First-principles data

At the PET-OMAD-S (machine-learned potential) level, the (11-20) surface of Sr2PtNiO6 (R-3) (5.6 Å film) shows a surface energy per unit area of 0.9 J m⁻².
According to PET-MAD-S 1.6 (machine-learned potential), tetragonal V7Ge(100) (I4/mmm, #139) (10.5 Å film) has a surface energy per unit area of 2.5 J m⁻².
At the r²SCAN level, rhombohedral Sc5C(11-20) (R-3m, #166) (9.8 Å film) shows a surface energy per unit area of 1.5 J m⁻².
According to HISS, orthorhombic YLaO3(100) (12.1 Å film) (remark: doubtful: it includes the strain energy of another functional's geometry) has a surface energy per unit area of 1.1 J m⁻².
According to r2SCAN+rVV10, monoclinic Ni2TiHf(010) (P2_1/m, #11) (7.9 Å film) has a surface energy per unit area of 2.5 J m⁻².
At the GGA-PBEsol level, trigonal Ga2ZnPd2Y(11-20) (P-3m1, #164) (8.5 Å film) shows a surface energy per unit area of 1.4 J m⁻².
According to HSE, orthorhombic Pd2Mo(100) (Cmcm, #63) (12.3 Å film) (remark: doubtful: it includes the strain energy of another functional's geometry) has a surface energy per unit area of 2.3 J m⁻².
According to r2SCAN+SOC, tetragonal Y2MgSe3(100) (I4/mmm, #139) (7.9 Å film) (remark: doubtful: it includes the strain energy of another functional's geometry) has a surface energy per unit area of 0.9 J m⁻².
According to HISS, orthorhombic Mg2GeO4(010) (Pbam, #55) (13.5 Å film) (remark: doubtful: it includes the strain energy of another functional's geometry) has a surface energy per unit area of 1.4 J m⁻².
According to GGA-PBEsol, tetragonal Pd2YSi2(100) (I4/mmm, #139) (12.3 Å film) has a surface energy per unit area of 1.8 J m⁻².
At the N12 level, tetragonal Ir5MoTi4(101) (P4/mmm, #123) (8.5 Å film) (remark: doubtful: it includes the strain energy of another functional's geometry) shows a surface energy per unit area of 2.8 J m⁻².
According to r²SCAN, hexagonal Ga3RuZr2(10-10) (P6_3/mmc, #194) (9.0 Å film) has a surface energy per unit area of 1.6 J m⁻².
At the GGA-PBEsol level, monoclinic Al4Ni2NbTa(010) (Cm, #8) (5.6 Å film) shows a surface energy per unit area of 2.1 J m⁻².
At the MACE-MPA-0 (machine-learned potential) level, trigonal AgPt2Te3(0001) (P-3m1, #164) (15.5 Å film) shows a surface energy per unit area of 0.2 J m⁻².
According to r²SCAN, tetragonal Cu2Nb(100) (I4/mmm, #139) (8.1 Å film) has a surface energy per unit area of 2.2 J m⁻².
According to DFT-LDA, the (110) surface of PdAsO4 (I41md) (4.6 Å film) (remark: doubtful: it includes the strain energy of another functional's geometry) has a surface energy per unit area of 1.0 J m⁻².